DFT results

Task: estimate the r2SCAN+rVV10 result for In2Ni4Ir2BC (space group I4/mmm).
Answer: cell volume per atom 12.4 A^3/atom

Task: estimate the GGA-PBEsol result for AgPdSrBa (space group Amm2).
Answer: E_f -0.39 eV atom⁻¹

Task: estimate the HISS result for ZrTaSi2 (space group P21/m).
Answer: cell volume per atom 16.0 A^3/atom

Q: What does HSE give for VCa2O3 (space group Immm) (-1.6% axial strain in the [010] direction)?
A: The calculated electronic band gap is 3.55 eV.

Q: What does SevenNet-0+D3(BJ) (machine-learned potential) give for Ta2O5 (space group Cmmm) (initial symmetry P2/m)?
A: The E_f is -2.87 eV atom⁻¹.
In experiments on Ta2O5 (phase not stated), the formation enthalpy is -2090.9 kJ/mol, or -3.0958 eV/atom (298 K).

Q: What does r²SCAN give for Cu3Au-type Ir3Ta (remark: without LO-TO splitting)?
A: The ω_max(Γ) is 178 cm^-1.

Q: What does rev-vdW-DF2 give for TiCuNi2 (space group I4/mmm)?
A: The cell volume per atom is 11.9 A^3/atom.

Task: estimate the DD-r2SCANH result for SiF4 (space group I-43m) (external pressure of 6 GPa).
Answer: calculated electronic band gap 15.06 eV

Q: What does PBEsol+D3 give for Rb3K3Hg3Te2Se (space group Imm2) (remark: doubtful: it includes the strain energy of another functional's geometry)?
A: The E_f is -0.72 eV atom⁻¹.

Task: estimate the GGA-PBEsol result for CuNiIr (space group I4mm) (external pressure of 2.5 GPa) (remark: without LO-TO splitting).
Answer: ω_max(Γ) 272 cm^-1

Task: estimate the HSE result for ordered Mg0.5Zn0.5Hf0.5Ti0.5N2 (space group P2/m) (under biaxial strain of +2.4% in the (001) plane).
Answer: calculated electronic band gap 1.81 eV

Task: estimate the GGA-PBEsol result for Zn3Ag2CuPd6 (space group P-1).
Answer: DOS within ~0.4 eV of E_F 0.451 states/eV per atom, polycrystalline shear modulus in the Voigt-Reuss-Hill approximation 44.96 GPa, Young's modulus (Voigt–Reuss–Hill average) 123.5 GPa, highest zone-center phonon frequency of the computed cell 236.1 cm^-1, E_mix (ref. Pd2CuZn and Pd2AgZn, both C2/m) 5.991 meV per atom and Poisson's ratio from the Hill-averaged bulk and shear moduli 0.373

Q: What does SevenNet-l3i5+D3(BJ) (machine-learned potential) give for Au3LiNa2C6 (space group R32)?
A: The bulk modulus B_0 is 41 GPa.

Q: What does GGA-PBEsol give for Zr2CSi (space group Pmc2_1)?
A: The frequency of the lowest Γ-point optical mode (negative values denote imaginary frequencies) is 140.2 cm^-1, the electron-phonon interaction constant lambda is 0.264 and the mean free path l_e of conduction electrons at room temperature is 9.638 nm.

Task: estimate the LDA result for Pb2GeSSe2 (space group Imm2) (remark: doubtful: the gap is so narrow that the bands may be inverted).
Answer: conduction-band effective mass 0.12 mₑ

Task: estimate the r2SCAN+SOC result for NiMn2Co (space group P4/mmm) (remark: not the ground state).
Answer: DOS within ~0.2 eV of E_F 1.193 states/eV per atom, highest spin moment of any atom 3.156 μ_B and largest orbital moment magnitude on any atom 0.051 μ_B